Simulation summary

Q: What does r2SCAN give for O segregated at the fcc Al Σ5 (310)[001] symmetric tilt GB (interstitial dopant, areal concentration 3.96×10¹⁸ m⁻²)?
A: The closest O-Al approach is 1.87 angstrom and the dilation normal to the GB plane relative to the clean GB is 0.26 angstrom.

Q: What does RPBE//rev-vdW-DF2 give for the elementary step (CH3C5H4)* → cyclo[C(CH$_2$)CHCHCHCH]* + H* on the Rh(100) surface (remark: not checked against measurements)?
A: The reaction energy E$_{rxn}$, non-interacting separate adsorbates is -0.19 eV.

Q: What does ωB97M-V//r2SCAN+rVV10 give for the reaction Zr(OCH3)4* → Zr vacancy + Zr(OCH3)4(g) at a top Zr atom (originally bonded to 6 F) on glassy ZrF$_4$ (A = 1.39 nm² per surface cell) (remark: not checked against measurements; a state may be metastable; one site of one small amorphous model)?
A: The energy cost of releasing the etch product from the surface into the gas phase is 3.62 eV.

Task: estimate the LAK with a full core hole on r2SCAN geometries result for an O atom (neighbours Ga at 1.83 Å (which has 4 O), Ga at 1.84 Å (4 O), Zn at 2.06 Å (4 O)) in amorphous phase of In-Ga-Zn-O with 2:3:1 cation stoichiometry (defect-free quenched configuration #1, spectral broadening 1 eV, measured ZnO peak used as the energy calibration standard) (remark: such values missed their lab check; a learned potential made the glass).
Answer: oxygen K-edge XAS onset (0.25 Mb cross-section threshold) 532.61 eV, centre of gravity of the oxygen K-edge X-ray absorption spectrum over 528–548 eV 538.45 eV, location of the 1st of 2 maxima in the O K-edge absorption cross-section 535.6 eV and O K-edge absorption peak energy (2nd of 2 peaks) 537.7 eV